Calculated properties

According to LC-ωPBE-D3(BJ)/SMD//B3LYP-D4, the aqueous cleavage of the Ge-Ge bond of Ge(GeH3)(OH)2-GeH3 (a cluster model of germanium) by HF (6 further explicit waters, etchant at 1 mol/L, associative path) (remark: this method missed its lab check; ωB97M-V's barriers for Ge and SiGe are far above those from measured etch rates) has a Gibbs free energy barrier at 25 °C (largest rise from the reactants or any preceding minimum) of 147.0 kJ mol⁻¹ and a log10 of the Eyring rate constant per bond (s⁻¹) at 25 °C and 1 M etchant of -13.0.
According to ωB97M-V/SMD//B3LYP-D4, the wet-etch step in which OH⁻, with N(CH₃)₄⁺ present, breaks the Si-Si bond of Si(OH)₂-Si on an edge of a ten-atom silicon cluster terminated by H (cluster model of the (100) Si face), in aqueous solution (3 more waters included explicitly, 1 mol dm⁻³ etchant with its components already associated, proceeds associatively) (remark: this method missed its lab check) has a Gibbs free energy barrier at 25 °C (largest rise from the reactants or any preceding minimum) of 56.3 kJ mol⁻¹ and a log₁₀(k_TST/s⁻¹) per bond (25 °C, [preassociated etchant] = 1 M) of 2.9.
At the ωB97M-V/SMD//B3LYP-D4 level, the aqueous cleavage of the In-O bond of [In(OH)3-OSi(OH)3]⁻ (a cluster model of a silicate of In) by HCl (3 further explicit waters, etchant at 1 mol/L, its parts already together, an alternative to the lowest path found, a path on which the metal first binds the new group) (remark: this method missed its lab check; the metal has fewer neighbors than in many solids, so may react far more easily than its film; the metal may hold too few waters; ωB97M-V's barriers on metals are below measured ones; forms with a further bridge, which can be much lower, were left out) shows a Gibbs free energy barrier at 25 °C (largest rise from the reactants or any preceding minimum) of 33.1 kJ mol⁻¹.
At the r2SCAN-D4/SMD//B3LYP-D4 level, the aqueous cleavage of the Si-H bond of Si(SiH3)3-H (a cluster model of silicon) by OH⁻ (6 further explicit waters, etchant at 1 mol/L, associative path) (remark: this method missed its lab check) shows a Gibbs free energy barrier at 25 °C (largest rise from the reactants or any preceding minimum) of 72.9 kJ mol⁻¹ and a log10 of the Eyring rate constant per bond (s⁻¹) at 25 °C and 1 M etchant of 0.0.
At the ωB97M-V/SMD//B3LYP-D4 level, the aqueous cleavage of the Si-O bond of Si(OSiH3)F2-OSiH3 (a cluster model of SiO2) by acid hydrolysis with H3O⁺ (no further explicit waters, etchant at 1 mol/L, associative path) (remark: this method missed its lab check; with so few waters the barrier may be far off) shows a Gibbs free energy barrier at 25 °C (largest rise from the reactants or any preceding minimum) of 102.4 kJ mol⁻¹, a log10 of the Eyring rate constant per bond (s⁻¹) at 25 °C and 1 M etchant of -5.1 and a log10 k_Eyring (second order, per bond, k in L mol⁻¹ s⁻¹, dilute limit, 25 °C) of -5.1.
At the r2SCAN-D4/SMD//B3LYP-D4 level, the aqueous cleavage of the In-P bond of In(OH)2(H2O)-PH2 (a cluster model of InP) by acid hydrolysis with H3O⁺ (4 further explicit waters, etchant at 1 mol/L, hydrolysis) (remark: this method missed its lab check; the metal has fewer neighbors than in many solids, so may react far more easily than its film; the metal may hold too few waters; ωB97M-V's barriers on metals are below measured ones) shows a Gibbs free energy barrier at 25 °C (largest rise from the reactants or any preceding minimum) of 79.3 kJ mol⁻¹ and a log10 of the Eyring rate constant per bond (s⁻¹) at 25 °C and 1 M etchant of -1.1.
At the DLPNO-CCSD(T)/CBS//B3LYP-D4 plus ωB97M-V/SMD solvation level, the Si-O hydrolysis step in acidic wet etching of SiO₂ (modeled by the Si(OSiH₃)₂F-OSiH₃ cluster) with aqueous H₃O⁺ (3 additional explicit water molecules, 1 M etchant, associative pathway, not the lowest path found) (remark: this method missed its lab check; probably too high, as the hydronium must stay beside the bond) shows a Gibbs free energy barrier at 25 °C (largest rise from the reactants or any preceding minimum) of 103.6 kJ mol⁻¹.
At the ωB97M-V/C-PCM//B3LYP-D4 level, aqueous H₂O₂ + NH₃ oxidation of the Si–H bond of SiH₃-H (nonconcerted oxidation, 3 additional explicit H₂O, 1 M preformed etchant complex) (remark: this method missed its lab check) shows a Gibbs free energy barrier at 25 °C (largest rise from the reactants or any preceding minimum) of 114.5 kJ mol⁻¹ and a log₁₀(k_TST/s⁻¹) per bond (25 °C, [preassociated etchant] = 1 M) of -7.3.
At the r2SCAN-D4/SMD//B3LYP-D4 level, the oxidative attack of HO₂⁻ on the Si–Si bond of the SiH(SiH₃)₂–SiH₃ cluster model of Si in water (2 extra explicit H2O, [etchant] = 1 M, multistep oxidation pathway) (remark: this method missed its lab check) shows a Gibbs free energy barrier at 25 °C (largest rise from the reactants or any preceding minimum) of 34.5 kJ mol⁻¹ and a log10 of the Eyring rate constant per bond (s⁻¹) at 25 °C and 1 M etchant of 6.8.
At the r2SCAN-D4/SMD//B3LYP-D4 level, the aqueous GeF₃-OSiH₃ + H₃PO₄ reaction (Ge–O cleavage, SiGe oxide cluster model) (3 additional explicit water molecules, 1 M etchant, associative pathway, not the lowest path found) (remark: this method missed its lab check; rough, as a constrained structure stands in for a saddle) shows a Gibbs free energy barrier at 25 °C (largest rise from the reactants or any preceding minimum) of 52.9 kJ mol⁻¹.
At the ωB97M-V/C-PCM//B3LYP-D4 level, the aqueous cleavage of the Ge-Ge bond of GeH2(GeH3)-GeH3 (a cluster model of germanium) by water (2 further explicit waters, in pure water, an alternative to the lowest path found, direct path with no adduct) (remark: this method missed its lab check; rough, as a constrained structure stands in for a saddle; ωB97M-V's barriers for Ge and SiGe are far above those from measured etch rates) shows a Gibbs free energy barrier at 25 °C (largest rise from the reactants or any preceding minimum) of 196.7 kJ mol⁻¹.
At the r2SCAN-D4/SMD//B3LYP-D4 level, the aqueous cleavage of the Ga-O bond of GaCl2(H2O)-OGa(OH)2(H2O) (a cluster model of Ga2O3) by HF2⁻ (3 further explicit waters, etchant at 1 mol/L, an alternative to the lowest path found, a path on which the metal first binds the new group) (remark: this method missed its lab check; the metal has fewer neighbors than in many solids, so may react far more easily than its film; the metal may hold too few waters; ωB97M-V's barriers on metals are below measured ones; forms with a further bridge, which can be much lower, were left out) shows a Gibbs free energy barrier at 25 °C (largest rise from the reactants or any preceding minimum) of 36.2 kJ mol⁻¹.